[r²SCAN] β-silicon nitride, C–vacancy defect pair (C(N)–Vac(N)), 0 charge state, at the N site coordinated by 3 Si (1.73 Å) and the one coordinated by 3 Si (1.73–1.74 Å): q_Bader(N) averaged over 3 atoms 3.6 Å from the defect center = -2.30 e, Bader charge on a single N atom at 3.7 Å from the defect centre = -2.30 e, q_Bader(N) averaged over 2 atoms 4.1 Å from the defect center = -2.31 e